First-principles data

According to DFT (PBEsol), Ni$_{8}$Cu$_{2}$Au intermetallic (space group C2/m) has a ΔE$_{f}$ of 0.05 eV/atom.

At the DFT (PBEsol) level, a (010) film of Mg$_{3}$In$_{2}$Ga intermetallic (~14 Å thick ({110} of the parent tetragonal lattice), outermost Ga replaced by Pb) (remark: doubtful) shows a density of states N(E) averaged over approximately E$_{F}$ ± 0.2 eV of 0.472 states/eV per atom.

According to PET-OMAD-S+D3(BJ) (machine-learned potential), W$_{2}$Mo$_{3}$Se$_{10}$ (tungsten molybdenum selenide) (space group Cm) has an incompressibility of 72 GPa.

According to HSE03, a (100) slab of BaMnP (barium manganese phosphide) (space group P4/nmm) (3.8 Å thick) (remark: doubtful) has a WF of 3.16 eV.